alpha-cadmium indium selenide, -3.6% [100] uniaxial strain by PBE+D3(BJ) -> energy relative to the unstrained cell 2.672 meV/atom, uniaxial stress, positive in tension -0.736 GPa
Hf7CN6 (R-3m), -2% (0001) biaxial strain by r2SCAN -> density of states within about 0.4 eV of the Fermi level 0.260 states/eV per atom, energy relative to the unstrained cell 15.67 meV/atom, mean in-plane stress, positive in tension -10.89 GPa
WGeSi (Ibam), -1.2% [010] uniaxial strain by r2SCAN -> lattice constant a 8.003 Å, lattice constant b 9.156 Å, lattice constant c 4.625 Å, density 11.15 g/cm³, mean distance to the nearest neighbour 2.596 Å, shortest distance from Si to its first shell of neighbours 2.595 Å
ZrSn2S6, nanosheet by optB86b-vdW -> electron affinity 5.75 eV
GaAlAsSb (P3m1), shear strain of +3.6% between the [1-100] and [0001] directions by PET-OMAD-S (machine-learned potential) -> lowest optical phonon at the zone centre (negative if imaginary) 49.34 cm⁻¹
Lu2MnS4 (Fd-3m), +1% [110] uniaxial strain by PBEsol -> net magnetic moment 0.71 μB/atom
PbCaZr2O6 (P4/mmm) by PBE -> volume 14.4 Å³/atom
Li4YSbO6 (C2) by PBEsol -> computed smallest direct gap 3.769 eV
Li4PH (I41/a) by PBE -> hole mass (harmonic mean over directions) 1.295 m_e
SnPbGe2 (Cm) by r2SCAN -> formation energy 0.16 eV/atom
ordered Si0.5Ge0.5 (P-3m1), -4.5% strain along [0001], no Poisson relaxation by LDA (remark: doubtful: the gap is so narrow that the bands may be crossed or inverted) -> computed band gap 0.12 eV; vs experimental value: Si0.5Ge0.5 (alloy, amorphous): optical gap = 1.45 eV (film, hydrogenated a-Si,Ge:H, about 50 at.% Ge, glow discharge, Tauc plot)
ordered Sn0.25Si0.75O2 (C2) by MACE-MPA-0+D3(BJ) (machine-learned potential) (remark: without LO-TO splitting) -> highest zone-center phonon frequency 1123 cm-1